Computed values

Calculations on the (110) surface of TiTaNiAu (P4mm) (6.7 Å film) with TASK yield a workfunction of 4.09 eV.
With HISS, we obtain for the (0 1 0) surface plane of monoclinic InPt2Ca2 (C2/c) (film 8.5 angstroms in thickness) a workfunction of 3.36 eV.